DD-PBE0 on HSE06 geometries predicts that the O-Mg pair (O(N)–Mg(B)) in hexagonal BN (at the measured lattice, charge -1, spin 1/2, about Cs symmetry, nucleus: B with 3 N at 1.48 to 1.51 Å, with the most spin) has an isotropic ¹¹B hyperfine coupling a of 79.8 MHz, an axial ¹¹B hyperfine coupling b (A∥ = a + 2b) of 26.1 MHz, a quadrupole coupling eQVzz/h of ¹¹B of 0.97 MHz and a net spin on the atom (in its Voronoi cell) of 0.411 electrons.